DFT (PBEsol) run on hexagonal diamond Si [P63/mmc] finished: calculated bandgap energy = 0.30 eV; vs experiment: optical gap 1.2 eV (4H, single crystal)
MACE-MPA-0 (machine-learned potential) run on Ag2Al5 [R-3m, rhombohedral], point defect v(Al)^{0} (site 2 of 3), 28-atom host supercell, Ag-rich regime finished: energy of formation = 0.70 eV
DFT (PBE) run on LiMnAs [P4/nmm, tetragonal], point defect C(i)^{0}, supercell of 24 atoms finished: average DOS within approximately ±0.4 eV of the Fermi level = 0.242 states/eV per atom, net spin magnetisation per cell = 0.000 Bohr magnetons, maximum local spin moment = 3.723 Bohr magnetons
r2SCAN meta-GGA run on IrNiSi [P-62m, hexagonal] finished: density = 12.70 g/cm^3, average distance from each atom to its closest neighbor = 2.306 Å, lattice constant a = 5.869 Å, cell length c = 3.669 Å, average distance from Ir to its 11 nearest neighbors = 2.653 Å
DFT (PBE) run on MnFeSe2 [P-4m2, tetragonal], isolated sheet, 2-layer finished: average DOS within approximately ±0.2 eV of the Fermi level = 0.881 states/eV per atom, spin polarization around the Fermi energy = 9.54 %, maximum local spin moment = 1.843 Bohr magnetons
r2SCAN meta-GGA run on HfNbTi2O8 [Pmmm, orthorhombic], point defect v(O)^{0} (next to 1 Nb and 2 Ti), supercell of 36 atoms finished: average DOS within approximately ±0.4 eV of the Fermi level = 0.224 states/eV per atom
revPBE run on Ni2GeSi [P2_1, monoclinic], (100) face, 9.3 Å thick film finished: average DOS within approximately ±0.2 eV of the Fermi level = 0.409 states/eV per atom
HSE06 hybrid DFT run on rh-diindium trioxide finished: calculated direct band gap = 2.770 eV; vs experiment: In2O3 (Ia-3): band gap 2.7 eV
DFT (PBE) run on zinc-blende GaP [F-43m], Si substituting for Ga, 1 in 16 finished: substitution energy = 1.51 eV
r2SCAN meta-GGA run on cubic strontium titanium trioxide, point defect Zr(Ti), substitution level 1/7 finished: lattice constant a = 3.948 Å, mean dopant–neighbour distance over the 6 closest atoms = 2.056 Å, change in average atomic volume = 2.679 %
DFT (PBEsol) run on bcc elemental iron [Im-3m, cubic], (001) face, 14.2 Å thick film (remark: doubtful: it includes the strain energy of another functional's geometry) finished: surface energy σ = 3.07 J m⁻²; vs experiment: Fe (δ, Im-3m): mean surface energy 1.91 J/m² (at melting point, in argon, zero creep)
HSE03 run on MgCdPI [P3m1, trigonal], point defect P(I)^{0}, biaxially strained by -1% in the (0001) plane (ordered-cell indices), supercell of 36 atoms finished: calculated HOMO-LUMO energy gap ΔE_HL = 0.000 eV, maximum local spin moment = 0.117 Bohr magnetons
DFT (PBEsol) run on CGeSi4 [Imm2, orthorhombic], (010) face, 7.2 Å thick film finished: average distance from each atom to its closest neighbor = 2.124 Å, slab thickness between the outermost nuclei = 6.263 Å, minimum nearest-neighbour distance = 1.857 Å
DFT (PBEsol) run on Cu2InGaO4 [P-3m1] finished: calculated largest eigenvalue gap in the neighborhood of the Fermi level = 0.501 eV, calculated HOMO-LUMO energy gap ΔE_HL = 0.501 eV
PET-OMat-S (machine-learned potential) run on RuPdSi4 [R-3m, rhombohedral], point defect v(Si)^{0} (4-fold site), 24-atom cell, μ_i = μ_i(pure element) finished: energy of formation = 0.85 eV
DFT (PBEsol) run on AlSc4N5 [I4/m, tetragonal], (100) face, 10.4 Å thick film finished: average distance from each atom to its closest neighbor = 2.087 Å, slab thickness between the outermost nuclei = 9.802 Å, minimum nearest-neighbour distance = 1.966 Å
r2SCAN meta-GGA run on RuNiGeSi [P2_1, monoclinic] finished: volume = 12.7 Å³/atom
r2SCAN+rVV10 run on Sc2InGaO6 [R3, rhombohedral] finished: largest normal-mode wavenumber at the simulation cell's Brillouin-zone center = 660.9 cm⁻¹, mixing enthalpy with respect to R-3 ScInO3 and R-3 ScGaO3 = 7.401 meV per atom
DFT (PBEsol) run on Li3AlGa2O6 [C2/m, monoclinic] finished: B_0 = 138 GPa
HSE06@PBE run on SnSi3O8 [Immm, orthorhombic], point defect Ag(Si) (6-fold site), substitution level 1/12 finished: calculated largest eigenvalue gap in the neighborhood of the Fermi level = 2.949 eV, calculated HOMO-LUMO energy gap ΔE_HL = 1.359 eV, net spin magnetisation per cell = 1 Bohr magnetons, maximum local spin moment = 0.399 Bohr magnetons
revPBE run on pentatitanium trisilicide (Ti5Si3) [P6_3/mcm, hexagonal], point defect Ge(Si), substitution level 1/12 finished: average DOS within approximately ±0.4 eV of the Fermi level = 0.688 states/eV per atom
MACE-MPA-0 (machine-learned potential) run on ScIn3Al2N6 [P3m1, trigonal], point defect v(N)^{0} (next to 3 Al and 1 In), 36-atom cell, μ_i = μ_i(pure element) finished: energy of formation = 3.11 eV
DFT (PBEsol) run on MnZn [Pm-3m], (110) surface, 6.2 Å film finished: average DOS within approximately ±0.2 eV of the Fermi level = 0.876 states/eV per atom, spin polarization around the Fermi energy = -55.64 %, maximum local spin moment = 3.390 Bohr magnetons
MACE-MPA-0 (machine-learned potential) run on BaTiNi2Sb2 [R3m, rhombohedral] finished: single-crystal elastic constant C44 = 35.80 GPa, Poisson's ratio (Hill) = 0.269, aggregate compressional wave velocity V_P = 4.175 km s⁻¹, polycrystalline shear wave velocity = 2.347 km s⁻¹, Debye temperature (elastic) = 273.2 K
GFN1-xTB (tight binding) run on NbSSe, Ta substituting for Nb in a sheet, under +1% of biaxial strain in its plane, 14.3% Ta finished: average DOS within approximately ±0.4 eV of the Fermi level = 0.920 states/eV per atom
DFT (PBE) run on B2AlP2As [P3m1, trigonal], (11-20) face, 7.0 Å thick film finished: average distance from each atom to its closest neighbor = 2.019 Å, slab thickness between the outermost nuclei = 6.218 Å, minimum nearest-neighbour distance = 1.906 Å
r2SCAN meta-GGA run on NiCoPd6 [P4/mmm] finished: net spin moment = 0.61 μB/atom
PW91 run on rubidium hexafluorostannate(IV) (Rb2SnF6) [P-3m1, trigonal], (10-10) face, 10.7 Å thick film finished: electron affinity χ = 2.42 eV
DFT (PBE) run on HgZnSeS [R3m, rhombohedral] (remark: doubtful) finished: isotropic shear modulus μ (Hill approximation) = 16.81 GPa, VRH Young's modulus = 45.42 GPa, single-crystal elastic constant C11 = 70.63 GPa, single-crystal elastic constant C12 = 39.37 GPa, single-crystal elastic constant C13 = 35.28 GPa, single-crystal elastic constant C33 = 100.1 GPa
PBE+D3(BJ) run on CrAlO2Cl2 [Pmm2, orthorhombic], point defect N(O) (site 2 of 2), doped with 25% nitrogen finished: calculated largest eigenvalue gap in the neighborhood of the Fermi level = 1.256 eV, calculated HOMO-LUMO energy gap ΔE_HL = 0.000 eV
DFT (PBEsol) run on NiP [Pbca], (010) surface, 6.9 Å film finished: surface energy σ = 1.06 J m⁻²
DFT (PBE) run on indium(II) telluride (InTe), isolated sheet finished: electron affinity χ = 4.09 eV